First-principles data

Calculations on a surface Ir atom (bonded to 9 Ir, and to W of the adsorbate; 0.3 Å above the adsorbate-free surface's top heavy atom) beside intact adsorbed WCl6 on pristine Ir(111) (at a coverage of 0.98/nm²) with RPBE ΔSCF on r²SCAN+rVV10 geometries (remark: its lab check passed, but had no case like this; at best metastable, as a reacted form is lower) yield an Ir 4f7/2 binding energy (referenced to the Fermi level, calibrated to one measured line) of 60.76 eV and a ΔBE(Ir 4f7/2) vs. the substrate peak of -0.05 eV.